DFT results

According to r2SCAN, ScHfGe in P4/nmm has a 3d-projected local density of states at the Fermi level per eV per scandium atom of 0.60, a 5d-projected local density of states at the Fermi level per eV per hafnium atom of 0.78, a 4s-projected local density of states at the Fermi level per eV per germanium atom of 0.007 and a 4p-projected local density of states at the Fermi level per eV per germanium atom of 0.14.
At the r2SCAN level, Pd15P2 in R-3 shows a 4d-projected local density of states at the Fermi level per eV per palladium atom of 0.28 and a 3p-projected local density of states at the Fermi level per eV per phosphorus atom of 0.19.
According to r²SCAN+rVV10, La2YSb3 in Immm has a 5d-projected local density of states at the Fermi level per eV per lanthanum atom of 0.095, a 4f-projected local density of states at the Fermi level per eV per lanthanum atom of 0.024, a 4d-projected local density of states at the Fermi level per eV per yttrium atom of 0.079, a 5s-projected local density of states at the Fermi level per eV per antimony atom of 0.00 and a 5p-projected local density of states at the Fermi level per eV per antimony atom of 0.078.
According to r2SCAN, Y₂PdGe₃ (yttrium palladium germanide) in Pmm2 has a 4d-projected local density of states at the Fermi level per eV per yttrium atom of 0.56, a 4d-projected local density of states at the Fermi level per eV per palladium atom of 0.15, a 4s-projected local density of states at the Fermi level per eV per germanium atom of 0.034 and a 4p-projected local density of states at the Fermi level per eV per germanium atom of 0.17.
At the r2SCAN level, NiCaGeSi in Cmcm shows a 3d-projected local density of states at the Fermi level per eV per calcium atom of 0.27, a 3d-projected local density of states at the Fermi level per eV per nickel atom of 0.44, a 4s-projected local density of states at the Fermi level per eV per germanium atom of 0.037, a 4p-projected local density of states at the Fermi level per eV per germanium atom of 0.30 and a 3p-projected local density of states at the Fermi level per eV per silicon atom of 0.33.
At the r2SCAN level, Ni2Cu8Au in C2/m shows a 3d-projected local density of states at the Fermi level per eV per nickel atom of 0.97, a 3d-projected local density of states at the Fermi level per eV per copper atom of 0.12 and a 5d-projected local density of states at the Fermi level per eV per gold atom of 0.075.
At the r2SCAN level, Ba₆Sr₂Ag intermetallic in P6̄m2 shows a 5d-projected local density of states at the Fermi level per eV per barium atom of 0.73, a 4d-projected local density of states at the Fermi level per eV per strontium atom of 0.65 and a 4d-projected local density of states at the Fermi level per eV per silver atom of 0.012.
At the r2SCAN level, BaMg2AuIn in I4mm shows a 5d-projected local density of states at the Fermi level per eV per barium atom of 1.01, a 5d-projected local density of states at the Fermi level per eV per gold atom of 0.061, a 5s-projected local density of states at the Fermi level per eV per indium atom of 0.049 and a 5p-projected local density of states at the Fermi level per eV per indium atom of 1.42.
At the r2SCAN level, SrGaSn intermetallic in P6̄m2 shows a 4d-projected local density of states at the Fermi level per eV per strontium atom of 0.47, a 4s-projected local density of states at the Fermi level per eV per gallium atom of 0.072, a 4p-projected local density of states at the Fermi level per eV per gallium atom of 0.28, a 5s-projected local density of states at the Fermi level per eV per tin atom of 0.052 and a 5p-projected local density of states at the Fermi level per eV per tin atom of 0.18.
At the r2SCAN level, CrMn₂Ni intermetallic in P4/mmm shows a 3d-projected local density of states at the Fermi level per eV per chromium atom of 0.49, a 3d-projected local density of states at the Fermi level per eV per manganese atom of 0.17 and a 3d-projected local density of states at the Fermi level per eV per nickel atom of 0.67.
According to r2SCAN, HfCuAu₂ intermetallic in Pmmn has a 5d-projected local density of states at the Fermi level per eV per hafnium atom of 0.87, a 3d-projected local density of states at the Fermi level per eV per copper atom of 0.075 and a 5d-projected local density of states at the Fermi level per eV per gold atom of 0.089.
According to r2SCAN, Ce₂Pt₂Cd intermetallic in P4/mbm has a 5d-projected local density of states at the Fermi level per eV per cerium atom of 0.89, a 4f-projected local density of states at the Fermi level per eV per cerium atom of 1.44, a 5d-projected local density of states at the Fermi level per eV per platinum atom of 0.15 and a 4d-projected local density of states at the Fermi level per eV per cadmium atom of 0.010.